First-principles data

Within PBEsol, the (110) surface of Sc2SbTe in P4/mmm (5.8 Å thick film) is found to have a density of states N(E) averaged over approximately EF ± 0.2 eV of 0.638 states/eV per atom.

Ti3Nb2C2N3 in I4/mmm was studied in PBEsol, where its density of states N(E) averaged over approximately EF ± 0.2 eV equals 0.381 states/eV per atom, its Hill shear modulus equals 190.7 GPa, its isotropic Young's modulus in the Voigt–Reuss–Hill (VRH) scheme equals 472.6 GPa, its elastic tensor component C11 equals 552.6 GPa, its elastic tensor component C12 equals 231.5 GPa and its elastic tensor component C13 equals 126.4 GPa.

Within HSE06, the (110) surface of PtAg3Zn4 in P4/mmm (6.1 Å thick film) (remark: doubtful) is found to have a density of states N(E) averaged over approximately EF ± 0.2 eV of 0.363 states/eV per atom.

Within vdW-DF2, the (100) surface of Cu2AlTeSe2 in Cmc21 (5.9 Å thick film) is found to have a density of states N(E) averaged over approximately EF ± 0.2 eV of 0.850 states/eV per atom.

The (100) surface of V4Ru4Ir5 in I4/m (14.5 Å film) was studied in r2SCAN, where its density of states N(E) averaged over approximately EF ± 0.2 eV equals 0.902 states/eV per atom.

Within r²SCAN+SOC, the (010) surface of ZrTi5C6 in C2/m (4.6 Å film) is found to have a density of states N(E) averaged over approximately EF ± 0.2 eV of 0.524 states/eV per atom.

CaCo2Si2 in I4/mmm was studied in HSEsol, where its density of states N(E) averaged over approximately EF ± 0.2 eV equals 0.238 states/eV per atom.

Ce2Fe2O3S2 in I4/mmm was studied in r2SCAN, where its density of states N(E) averaged over approximately EF ± 0.2 eV equals 1.083 states/eV per atom, its spin polarisation of the electronic states near the Fermi level equals 85.90 % and its maximum site-projected spin moment equals 3.155 μB.

A (110)-cut slab of Ca2PdAu (approx. thickness 10 Å, Mg instead of the outermost Ca) was studied in HSE06 (remark: doubtful), where its density of states N(E) averaged over approximately EF ± 0.2 eV equals 0.347 states/eV per atom.

Within GAM, the (100) surface of MoIr2 in Pnma (7.1 Å thick film) is found to have a density of states N(E) averaged over approximately EF ± 0.2 eV of 1.164 states/eV per atom.

Within HISS+SOC, a (101)-cut slab of BaPt4Al4 (roughly 8 angstroms thick, using the ordered phase's crystallographic axes) (remark: doubtful) is found to have a density of states N(E) averaged over approximately EF ± 0.2 eV of 0.335 states/eV per atom.

Within PBEsol, the (100) surface of Ba3Pd4Zn4 in I-43m (7.9 Å film) is found to have a density of states N(E) averaged over approximately EF ± 0.2 eV of 0.488 states/eV per atom.

Within r²SCAN+SOC, the (100) surface of Hf2CN in P4/nmm (9.7 Å thick film) is found to have a density of states N(E) averaged over approximately EF ± 0.2 eV of 0.370 states/eV per atom.

A (100) film of Ta4Co5 (about 12 Å thick ({110} on the underlying cubic axes), with Ni for the outermost Co) was studied in r2SCAN, where its density of states N(E) averaged over approximately EF ± 0.2 eV equals 1.048 states/eV per atom.

The (100) surface of LaRhNiAl2 in P4/nmm (4.3 Å thick film) was studied in r2SCAN, where its density of states N(E) averaged over approximately EF ± 0.2 eV equals 0.538 states/eV per atom.

A (001)-cut slab of AuAg4 (film thickness ~10 Å, {100}-oriented with respect to the parent cubic axes, Pd in place of the outermost Ag) was studied in PBEsol, where its density of states N(E) averaged over approximately EF ± 0.2 eV equals 0.563 states/eV per atom.

Cu4As in I4/m was studied in PBEsol+D3(BJ), where its density of states N(E) averaged over approximately EF ± 0.2 eV equals 0.284 states/eV per atom.

Within BEEF-vdW, the (010) surface of Ta5W in Cmmm (20.8 Å film) is found to have a density of states N(E) averaged over approximately EF ± 0.2 eV of 1.165 states/eV per atom.

The (11-20) surface of molybdenum monoarsenide in P-6m2 (10.0 Å thick film) was studied in rMS-RPBEl, where its density of states N(E) averaged over approximately EF ± 0.2 eV equals 0.847 states/eV per atom.

The (101) surface of Y5RhAu4 in P4/mmm (10.3 Å thick film) was studied in PBEsol (remark: doubtful), where its density of states N(E) averaged over approximately EF ± 0.2 eV equals 0.768 states/eV per atom.

Within PBEsol, the (110) surface of Ta5WRu4 in P4/mmm (4.5 Å thick film) is found to have a density of states N(E) averaged over approximately EF ± 0.2 eV of 0.875 states/eV per atom.

Within SCAN+rVV10, the (11-20) surface of Hf2AsP in P63/mmc (9.2 Å film) is found to have a density of states N(E) averaged over approximately EF ± 0.2 eV of 0.428 states/eV per atom.

Within BEEF-vdW, a 2D sheet of Zr3TaS8 in R-3m (N = 2 layers) is found to have a density of states N(E) averaged over approximately EF ± 0.2 eV of 0.374 states/eV per atom.

Within PBEsol, Sr3Cu2O5 in Immm is found to have a density of states N(E) averaged over approximately EF ± 0.2 eV of 0.230 states/eV per atom, a Hill shear modulus of 62.70 GPa, an isotropic Young's modulus in the Voigt–Reuss–Hill (VRH) scheme of 158.7 GPa, a Poisson's ratio from the Hill-averaged bulk and shear moduli of 0.266, a longitudinal sound velocity vl (polycrystalline) of 5.867 km s⁻¹ and a polycrystalline transverse sound velocity of 3.315 km s⁻¹.